Computed values

According to scalar-relativistic MP2, the Al–Zn pair (neutral atoms, isolated) (lowest electronic state found, relative to the separate atoms) (remark: not checked against measurements) has an E_int at R = 0.2 Å of 7450.4 eV, an E_int at R = 0.25 Å of 4718.9 eV, an E_int at R = 0.3 Å of 3083.8 eV, an E_int at R = 0.35 Å of 2090.8 eV, an E_int at R = 0.4 Å of 1458.7 eV and an E_int at R = 0.45 Å of 1045.8 eV.
At the scalar-relativistic ωB97M-V level, the Li–As pair (neutral atoms, isolated) (lowest electronic state found, relative to the separate atoms) (remark: not checked against measurements) shows an E_int at R = 0.8 Å of 49.59 eV, an E_int at R = 0.9 Å of 31.70 eV, an E_int at R = 1 Å of 21.03 eV, an E_int at R = 1.1 Å of 14.35 eV, an E_int at R = 1.2 Å of 9.952 eV and an E_int at R = 1.3 Å of 6.947 eV.
At the scalar-relativistic r²SCAN level, the As–Nb pair (neutral atoms, isolated) (lowest electronic state found, relative to the separate atoms) (remark: not checked against measurements) shows an E_int at R = 1.3 Å of 43.23 eV, an E_int at R = 1.4 Å of 27.13 eV, an E_int at R = 1.5 Å of 16.60 eV, an E_int at R = 1.6 Å of 9.555 eV, an E_int at R = 1.8 Å of 1.093 eV and an E_int at R = 2 Å of -2.282 eV.
At the scalar-relativistic PBE0 level, an isolated pair of neutral Ne and Sr atoms (lowest electronic state found, relative to the separate atoms) (remark: not checked against measurements) shows an E_int at R = 1.1 Å of 46.80 eV, an E_int at R = 1.2 Å of 32.33 eV, an E_int at R = 1.3 Å of 22.29 eV, an E_int at R = 1.4 Å of 15.24 eV, an E_int at R = 1.5 Å of 10.33 eV and an E_int at R = 1.6 Å of 6.962 eV.
At the scalar-relativistic Hartree-Fock level, the As–Ba pair (neutral atoms, isolated) (lowest electronic state found, relative to the separate atoms) (remark: not checked against measurements) shows an E_int at R = 2.2 Å of 2.400 eV and an E_int at R = 2.4 Å of 0.898 eV.
According to scalar-relativistic r²SCAN, the C–Rh pair (neutral atoms, isolated) (lowest electronic state found, relative to the separate atoms) (remark: not checked against measurements) has an E_int at R = 1 Å of 24.65 eV, an E_int at R = 1.1 Å of 10.45 eV, an E_int at R = 1.2 Å of 2.334 eV, an E_int at R = 1.3 Å of -2.248 eV and an E_int at R = 1.4 Å of -4.690 eV.
At the scalar-relativistic Hartree-Fock level, an isolated pair of neutral Tl and Pb atoms (lowest electronic state found, relative to the separate atoms) (remark: not checked against measurements) shows an E_int at R = 0.45 Å of 8537.2 eV, an E_int at R = 0.5 Å of 5985.1 eV, an E_int at R = 0.6 Å of 3209.8 eV, an E_int at R = 0.7 Å of 1850.4 eV, an E_int at R = 0.8 Å of 1107.6 eV and an E_int at R = 0.9 Å of 685.4 eV.
According to scalar-relativistic Hartree-Fock, the Ne–Sc pair (neutral atoms, isolated) (lowest electronic state found, relative to the separate atoms) (remark: not checked against measurements) has an E_int at R = 0.9 Å of 71.68 eV, an E_int at R = 1 Å of 49.63 eV, an E_int at R = 1.1 Å of 34.18 eV, an E_int at R = 1.2 Å of 23.04 eV, an E_int at R = 1.3 Å of 15.24 eV and an E_int at R = 1.4 Å of 9.983 eV.
According to scalar-relativistic CCSD(T), the S–Pb pair (neutral atoms, isolated) (lowest electronic state found, relative to the separate atoms) (remark: not checked against measurements) has an E_int at R = 0.4 Å of 3641.5 eV, an E_int at R = 0.45 Å of 2596.2 eV, an E_int at R = 0.5 Å of 1895.9 eV, an E_int at R = 0.6 Å of 1080.4 eV, an E_int at R = 0.7 Å of 647.0 eV and an E_int at R = 0.8 Å of 392.6 eV.
According to scalar-relativistic PBE0, the C–Cr pair (neutral atoms, isolated) (lowest electronic state found, relative to the separate atoms) (remark: not checked against measurements) has an E_int at R = 0.1 Å of 10410.5 eV, an E_int at R = 0.125 Å of 7284.6 eV, an E_int at R = 0.15 Å of 5341.2 eV, an E_int at R = 0.2 Å of 3099.5 eV, an E_int at R = 0.25 Å of 1921.8 eV and an E_int at R = 0.3 Å of 1260.7 eV.
According to scalar-relativistic Hartree-Fock, the Y–Tl pair (neutral atoms, isolated) (lowest electronic state found, relative to the separate atoms) (remark: not checked against measurements) has an E_int at R = 0.8 Å of 720.4 eV, an E_int at R = 0.9 Å of 443.7 eV and an E_int at R = 1 Å of 281.2 eV.
At the scalar-relativistic r²SCAN level, an isolated pair of neutral Ge and Zr atoms (lowest electronic state found, relative to the separate atoms) (remark: not checked against measurements; r2SCAN's free Zr atom has a configuration that isn't the lowest in CCSD(T)) shows an E_int at R = 1.6 Å of 10.17 eV, an E_int at R = 1.8 Å of 2.448 eV, an E_int at R = 2 Å of -0.931 eV and an E_int at R = 2.2 Å of -2.118 eV.
According to scalar-relativistic r²SCAN, the F–Hf pair (neutral atoms, isolated) (lowest electronic state found, relative to the separate atoms) (remark: not checked against measurements; lacks spin-orbit coupling, which matters here) has an E_int at R = 1.4 Å of 0.109 eV, an E_int at R = 1.5 Å of -3.470 eV and an E_int at R = 1.6 Å of -5.496 eV.
According to scalar-relativistic Hartree-Fock, the S–Ge pair (neutral atoms, isolated) (lowest electronic state found, relative to the separate atoms) (remark: not checked against measurements) has an E_int at R = 0.2 Å of 9656.0 eV, an E_int at R = 0.25 Å of 6003.4 eV, an E_int at R = 0.3 Å of 3877.0 eV, an E_int at R = 0.35 Å of 2619.0 eV, an E_int at R = 0.4 Å of 1848.5 eV and an E_int at R = 0.45 Å of 1355.7 eV.
At the scalar-relativistic CCSD(T) level, the He–Pt pair (neutral atoms, isolated) (lowest electronic state found, relative to the separate atoms) (remark: not checked against measurements; lacks spin-orbit coupling, which matters here) shows an E_int at R = 0.6 Å of 140.0 eV, an E_int at R = 0.7 Å of 79.72 eV, an E_int at R = 0.8 Å of 46.30 eV, an E_int at R = 0.9 Å of 26.92 eV, an E_int at R = 1 Å of 15.46 eV and an E_int at R = 1.1 Å of 8.703 eV.
According to scalar-relativistic MP2, the Be–Mg pair (neutral atoms, isolated) (lowest electronic state found, relative to the separate atoms) (remark: not checked against measurements; less sure, as one determinant describes the pair poorly) has an E_int at R = 0.8 Å of 41.28 eV, an E_int at R = 0.9 Å of 28.69 eV, an E_int at R = 1 Å of 21.03 eV, an E_int at R = 1.1 Å of 16.05 eV, an E_int at R = 1.2 Å of 12.57 eV and an E_int at R = 1.3 Å of 9.983 eV.
At the scalar-relativistic CCSD(T) level, an isolated pair of neutral Ne and Ag atoms (lowest electronic state found, relative to the separate atoms) (remark: not checked against measurements) shows an E_int at R = 1.8 Å of 2.456 eV, an E_int at R = 2 Å of 1.149 eV, an E_int at R = 2.2 Å of 0.566 eV, an E_int at R = 2.4 Å of 0.289 eV, an E_int at R = 2.6 Å of 0.149 eV and an E_int at R = 2.8 Å of 0.076 eV.
According to scalar-relativistic r²SCAN, an isolated pair of neutral Li and I atoms (lowest electronic state found, relative to the separate atoms) (remark: not checked against measurements) has an E_int at R = 0.35 Å of 929.6 eV, an E_int at R = 0.4 Å of 671.7 eV, an E_int at R = 0.45 Å of 502.4 eV, an E_int at R = 0.5 Å of 383.6 eV, an E_int at R = 0.6 Å of 229.9 eV and an E_int at R = 0.7 Å of 140.6 eV.
At the scalar-relativistic PBE0 level, the Be–Na pair (neutral atoms, isolated) (lowest electronic state found, relative to the separate atoms) (remark: not checked against measurements) shows an E_int at R = 0.6 Å of 91.54 eV, an E_int at R = 0.7 Å of 54.64 eV, an E_int at R = 0.8 Å of 34.07 eV, an E_int at R = 0.9 Å of 22.42 eV, an E_int at R = 1 Å of 15.60 eV and an E_int at R = 1.1 Å of 11.42 eV.
According to scalar-relativistic CCSD(T), the Ru–Sn pair (neutral atoms, isolated) (lowest electronic state found, relative to the separate atoms) (remark: not checked against measurements; less sure, as one determinant describes the pair poorly) has an E_int at R = 2.2 Å of -2.069 eV.
According to scalar-relativistic MP2, the S–Ag pair (neutral atoms, isolated) (lowest electronic state found, relative to the separate atoms) (remark: not checked against measurements) has an E_int at R = 0.6 Å of 793.8 eV, an E_int at R = 0.7 Å of 483.1 eV, an E_int at R = 0.8 Å of 289.6 eV, an E_int at R = 0.9 Å of 173.1 eV, an E_int at R = 1 Å of 105.6 eV and an E_int at R = 1.1 Å of 65.57 eV.
According to scalar-relativistic PBE0, an isolated pair of neutral N and Hg atoms (lowest electronic state found, relative to the separate atoms) (remark: not checked against measurements) has an E_int at R = 1.8 Å of 1.390 eV, an E_int at R = 2 Å of 0.463 eV, an E_int at R = 2.2 Å of 0.155 eV and an E_int at R = 2.4 Å of 0.055 eV.
At the scalar-relativistic Hartree-Fock level, the Mn–Pd pair (neutral atoms, isolated) (lowest electronic state found, relative to the separate atoms) (remark: not checked against measurements) shows an E_int at R = 0.25 Å of 11665.4 eV, an E_int at R = 0.3 Å of 7499.4 eV, an E_int at R = 0.35 Å of 5037.7 eV, an E_int at R = 0.4 Å of 3508.5 eV, an E_int at R = 0.45 Å of 2513.7 eV and an E_int at R = 0.5 Å of 1852.0 eV.
According to scalar-relativistic CCSD(T), the Kr–Au pair (neutral atoms, isolated) (lowest electronic state found, relative to the separate atoms) (remark: not checked against measurements) has an E_int at R = 3 Å of 0.043 eV.